Computed values

InSi3N5 (space group Cc) by r²SCAN -> ρ_calc 4.35 g/cm3, E_hull (compound itself excluded from the hull) 140 meV per atom, energy of cohesion 5.36 eV per atom
LaMg3N3 (space group Pc) by r²SCAN -> ρ_calc 4.31 g/cm3, E_hull (compound itself excluded from the hull) 61 meV per atom, energy of cohesion 4.38 eV per atom
SrMn2AlAsO3 (space group I4mm) by r²SCAN -> ρ_calc 5.15 g/cm3, energy of cohesion 4.94 eV per atom
Mo2NiPt3 (space group Cm) by r²SCAN -> ρ_calc 16.03 g/cm3, energy of cohesion 5.79 eV per atom, density of states at the Fermi level 0.647 per eV per atom
Y3FeC (space group Cmcm) by PBEsol -> ρ_calc 5.52 g/cm3, E_hull (compound itself excluded from the hull) 211 meV per atom, density of states at the Fermi level 1.03 per eV per atom
Y3VPd12 (space group Im-3m) by r²SCAN -> ρ_calc 10.01 g/cm3, E_hull (compound itself excluded from the hull) 11 meV per atom, energy of cohesion 4.86 eV per atom, density of states at the Fermi level 0.20 per eV per atom
TmTe (space group P63/mmc) by r²SCAN -> ρ_calc 8.75 g/cm3, E_hull (compound itself excluded from the hull) 8 meV per atom, density of states at the Fermi level 0.61 per eV per atom
Ni2Pd11Sn3 (space group P4/mmm) by r²SCAN -> ρ_calc 11.17 g/cm3, energy of cohesion 4.36 eV per atom, density of states at the Fermi level 0.558 per eV per atom
Bi2ZrSnS6 (space group P21/m), non-spin-polarized by r²SCAN+rVV10 -> ρ_calc 5.50 g/cm3, energy of cohesion 4.14 eV per atom
NbGa3B2 (space group P-1) by r²SCAN -> ρ_calc 6.22 g/cm3, E_hull (compound itself excluded from the hull) 70 meV per atom, energy of cohesion 4.86 eV per atom, density of states at the Fermi level 0.24 per eV per atom
AgSbTe (space group P21/c) by r²SCAN+rVV10 -> ρ_calc 7.12 g/cm3, E_hull (compound itself excluded from the hull) 38 meV per atom, energy of cohesion 2.86 eV per atom, density of states at the Fermi level 0.02 per eV per atom
Y2AgIn2 (space group P63/mmc) by r²SCAN -> ρ_calc 6.53 g/cm3, E_hull (compound itself excluded from the hull) 99 meV per atom, energy of cohesion 3.64 eV per atom, density of states at the Fermi level 0.50 per eV per atom